First-principles data

amorphous In-Zn oxide (In:Zn = 1:1), Zn atom (bonded to 4 O; 3.55 Å from the defect) at an O vacancy holding one H (charge -1; as H on metal; the missing O was bonded to 2 In and 1 Zn; nearest metals In at 1.9 Å, Zn at 2.1 Å, In at 2.2 Å, In at 3.2 Å and Zn at 3.6 Å) by DFT-r2SCAN (remark: not checked against measurements; a learned potential made the glass; the structure isn't a minimum in HSE06; it may ionize in a larger cell; metals trap two of the electrons, and in HSE06 such forms are almost never as stable as charge +1; without the cell's charged background, about 0.2 eV higher per unit of positive charge; with the core hole its sign may differ) -> initial-state Zn 1s core-level shift (CLS) from the mean Zn binding energy in the defect-free film -0.23 eV, change in the atom's initial-state Zn 1s binding energy on introducing the defect 0.02 eV
amorphous gallium zinc oxide with an atomic Ga:Zn ratio of 1:5, Zn atom (bonded to 4 O; 2.67 Å from the defect) at interstitial H (charge +1; as a hydroxyl; nearest metals Zn at 2.3 Å, Zn at 2.4 Å, Zn at 2.5 Å, Zn at 2.7 Å and Zn at 2.7 Å) by DFT-r2SCAN (remark: not checked against measurements; a learned potential made the glass; includes a lasting rearrangement of the glass; without the cell's charged background, about 0.2 eV higher per unit of positive charge; with the core hole its sign may differ) -> initial-state Zn 1s core-level shift (CLS) from the mean Zn binding energy in the defect-free film -0.32 eV, change in the atom's initial-state Zn 1s binding energy on introducing the defect 0.02 eV
In-Ga-Zn oxide (amorphous, 2:1:1 metal atomic ratio), Zn atom (bonded to 4 O; 3.48 Å from the defect) at an O vacancy (charge 0; the missing O was bonded to 1 In, 1 Ga and 1 Zn; nearest metals Ga at 1.5 Å, In at 1.7 Å, Zn at 2.0 Å, Ga at 3.1 Å and Zn at 3.5 Å) by DFT-r2SCAN (remark: not checked against measurements; a learned potential made the glass; with the core hole its sign may differ) -> initial-state Zn 1s core-level shift (CLS) from the mean Zn binding energy in the defect-free film -0.17 eV, change in the atom's initial-state Zn 1s binding energy on introducing the defect -0.03 eV
In-Ga-Zn oxide (amorphous, 1:3:6 metal atomic ratio), Zn atom (bonded to 4 O; 3.01 Å from the defect) at interstitial H (charge +1; as a hydroxyl; nearest metals Zn at 2.4 Å, Ga at 2.5 Å, Zn at 2.6 Å, Zn at 2.8 Å and Zn at 2.9 Å) by DFT-r2SCAN (remark: not checked against measurements; a learned potential made the glass; without the cell's charged background, about 0.2 eV higher per unit of positive charge; with the core hole its sign may differ) -> initial-state Zn 1s core-level shift (CLS) from the mean Zn binding energy in the defect-free film -0.47 eV, change in the atom's initial-state Zn 1s binding energy on introducing the defect 0.18 eV
amorphous InGaZnO4, Zn atom (bonded to 4 O; 2.90 Å from the defect) at interstitial H (charge -1; as a hydroxyl; nearest metals Zn at 2.4 Å, Ga at 2.5 Å, Ga at 2.7 Å, Zn at 2.9 Å and Zn at 2.9 Å) by DFT-r2SCAN (remark: not checked against measurements; a learned potential made the glass; it may ionize in a larger cell; metals trap two of the electrons, and in HSE06 such forms are almost never as stable as charge +1; without the cell's charged background, about 0.2 eV higher per unit of positive charge; with the core hole its sign may differ) -> initial-state Zn 1s core-level shift (CLS) from the mean Zn binding energy in the defect-free film -0.01 eV, change in the atom's initial-state Zn 1s binding energy on introducing the defect 0.10 eV
amorphous In-Zn oxide (In:Zn = 1:5), Zn atom (bonded to 4 O; 3.71 Å from the defect) at an O vacancy (charge 0; the missing O was bonded to 4 Zn; nearest metals Zn at 1.4 Å, Zn at 1.7 Å, Zn at 2.1 Å, Zn at 2.5 Å and Zn at 3.6 Å) by DFT-r2SCAN (remark: not checked against measurements; a learned potential made the glass; with the core hole its sign may differ) -> initial-state Zn 1s core-level shift (CLS) from the mean Zn binding energy in the defect-free film 0.29 eV, change in the atom's initial-state Zn 1s binding energy on introducing the defect 0.22 eV
amorphous In-Ga-Zn oxide (In:Ga:Zn = 10:1:1), Zn atom (neighbours O at 2.05, 2.11, 2.12, 2.17 and 2.23 Å; H at 1.82 Å; nearest metal In at 2.89 Å; 1.82 Å from the defect) at interstitial H (charge -1; as H on metal; nearest metals Zn at 1.8 Å, In at 2.0 Å, In at 2.1 Å, Zn at 3.2 Å and In at 3.3 Å) by DFT-r2SCAN (remark: not checked against measurements; a learned potential made the glass; usually not the lowest form at this charge; without the cell's charged background, about 0.2 eV higher per unit of positive charge; with the core hole its sign may differ) -> initial-state Zn 1s core-level shift (CLS) from the mean Zn binding energy in the defect-free film 0.10 eV, change in the atom's initial-state Zn 1s binding energy on introducing the defect 0.00 eV
amorphous In-Ga-Zn oxide (In:Ga:Zn = 2:1:3), Zn atom (bonded to 4 O; to 3 O without the defect; 2.22 Å from the defect) at an O vacancy (charge +2; the missing O was bonded to 1 In and 2 Zn; nearest metals Zn at 2.2 Å, Zn at 2.3 Å, In at 2.4 Å, Zn at 3.1 Å and In at 3.1 Å) by DFT-r2SCAN (remark: not checked against measurements; a learned potential made the glass; without the cell's charged background, about 0.2 eV higher per unit of positive charge; with the core hole its sign may differ) -> initial-state Zn 1s core-level shift (CLS) from the mean Zn binding energy in the defect-free film 0.55 eV, change in the atom's initial-state Zn 1s binding energy on introducing the defect -0.70 eV
In-Ga-Zn oxide (amorphous, 2:2:1 metal atomic ratio), Zn atom (bonded to 4 O; 2.73 Å from the defect) at interstitial H (charge +1; as a hydroxyl; nearest metals Zn at 2.5 Å, Zn at 2.7 Å, Ga at 2.8 Å, In at 2.8 Å and In at 2.9 Å) by DFT-r2SCAN (remark: not checked against measurements; a learned potential made the glass; without the cell's charged background, about 0.2 eV higher per unit of positive charge; with the core hole its sign may differ) -> initial-state Zn 1s core-level shift (CLS) from the mean Zn binding energy in the defect-free film -0.33 eV, change in the atom's initial-state Zn 1s binding energy on introducing the defect 0.19 eV
amorphous gallium zinc oxide with an atomic Ga:Zn ratio of 1:1, Zn atom (bonded to 3 O; to 4 O without the defect; 2.50 Å from the defect) at an O vacancy (charge 0; the missing O was bonded to 1 Ga and 3 Zn; nearest metals Ga at 1.6 Å, Zn at 1.8 Å, Zn at 2.5 Å, Zn at 2.7 Å and Ga at 3.6 Å) by DFT-r2SCAN (remark: not checked against measurements; a learned potential made the glass; with the core hole its sign may differ) -> initial-state Zn 1s core-level shift (CLS) from the mean Zn binding energy in the defect-free film 0.61 eV, change in the atom's initial-state Zn 1s binding energy on introducing the defect 0.59 eV
amorphous In-Zn oxide (In:Zn = 1:2), Zn atom (bonded to 4 O; 2.52 Å from the defect) at interstitial H (charge -1; as a hydroxyl; nearest metals Zn at 2.5 Å, Zn at 2.5 Å, Zn at 2.7 Å, In at 2.9 Å and Zn at 3.1 Å) by DFT-r2SCAN (remark: not checked against measurements; a learned potential made the glass; it may ionize in a larger cell; metals trap two of the electrons, and in HSE06 such forms are almost never as stable as charge +1; includes a lasting rearrangement of the glass; without the cell's charged background, about 0.2 eV higher per unit of positive charge; with the core hole its sign may differ) -> initial-state Zn 1s core-level shift (CLS) from the mean Zn binding energy in the defect-free film -0.10 eV, change in the atom's initial-state Zn 1s binding energy on introducing the defect -0.03 eV
In-Ga-Zn oxide (amorphous, 5:1:6 metal atomic ratio), Zn atom (bonded to 5 O; 3.85 Å from the defect) at an O vacancy (charge +2; the missing O was bonded to 2 In and 1 Ga; nearest metals In at 2.2 Å, Ga at 2.5 Å, Zn at 3.2 Å, Zn at 3.3 Å and In at 3.3 Å) by DFT-r2SCAN (remark: not checked against measurements; a learned potential made the glass; includes a lasting rearrangement of the glass; without the cell's charged background, about 0.2 eV higher per unit of positive charge; with the core hole its sign may differ) -> initial-state Zn 1s core-level shift (CLS) from the mean Zn binding energy in the defect-free film 0.00 eV, change in the atom's initial-state Zn 1s binding energy on introducing the defect 0.17 eV
In-Ga-Zn oxide (amorphous, 4:1:1 metal atomic ratio), Zn atom (with a share of the trapped electrons; neighbours O at 1.97, 1.98 and 2.47 Å; nearest metal In at 2.53 Å; 2.32 Å from the defect) at interstitial H (charge -1; as a hydroxyl; nearest metals Zn at 2.3 Å, In at 2.5 Å, In at 2.6 Å, In at 2.6 Å and In at 2.8 Å) by DFT-r2SCAN (remark: not checked against measurements; a learned potential made the glass; it may ionize in a larger cell; metals trap two of the electrons, and in HSE06 such forms are almost never as stable as charge +1; without the cell's charged background, about 0.2 eV higher per unit of positive charge; with the core hole its sign may differ) -> initial-state Zn 1s core-level shift (CLS) from the mean Zn binding energy in the defect-free film 0.88 eV, change in the atom's initial-state Zn 1s binding energy on introducing the defect 0.37 eV
amorphous Ga-Zn oxide (Ga:Zn = 1:2), Zn atom (bonded to 4 O; 2.49 Å from the defect) at interstitial H (charge -1; as a hydroxyl; nearest metals Zn at 2.5 Å, Zn at 2.7 Å, Zn at 2.8 Å, Ga at 2.9 Å and Ga at 3.0 Å) by DFT-r2SCAN (remark: not checked against measurements; a learned potential made the glass; it may ionize in a larger cell; metals trap two of the electrons, and in HSE06 such forms are almost never as stable as charge +1; without the cell's charged background, about 0.2 eV higher per unit of positive charge; with the core hole its sign may differ) -> initial-state Zn 1s core-level shift (CLS) from the mean Zn binding energy in the defect-free film -0.17 eV, change in the atom's initial-state Zn 1s binding energy on introducing the defect -0.14 eV
In-Ga-Zn oxide (amorphous, 2:1:2 metal atomic ratio), Zn atom (bonded to 3 O; to 4 O without the defect; 2.59 Å from the defect) at an O vacancy holding two H (charge 0; as two H on metals; the missing O was bonded to 2 In and 2 Zn; nearest metals In at 2.2 Å, In at 2.2 Å, Zn at 2.6 Å, Zn at 3.1 Å and In at 3.7 Å) by DFT-r2SCAN (remark: not checked against measurements; a learned potential made the glass; with the core hole its sign may differ) -> initial-state Zn 1s core-level shift (CLS) from the mean Zn binding energy in the defect-free film 0.75 eV, change in the atom's initial-state Zn 1s binding energy on introducing the defect 0.70 eV
amorphous gallium zinc oxide with an atomic Ga:Zn ratio of 2:1, Zn atom (bonded to 4 O; 2.70 Å from the defect) at an O vacancy holding two H (charge 0; as two H on metals; the missing O was bonded to 3 Ga; nearest metals Ga at 1.6 Å, Ga at 2.2 Å, Ga at 3.1 Å, Zn at 3.2 Å and Ga at 3.3 Å) by DFT-r2SCAN (remark: not checked against measurements; a learned potential made the glass; with the core hole its sign may differ) -> initial-state Zn 1s core-level shift (CLS) from the mean Zn binding energy in the defect-free film 0.57 eV, change in the atom's initial-state Zn 1s binding energy on introducing the defect 0.24 eV